Calculated properties

According to GGA-PBEsol, CaY2CrO6 (R-3) (-3% biaxial strain in the (0001) plane) has a strain normal to the (0001) plane of 1.838 %.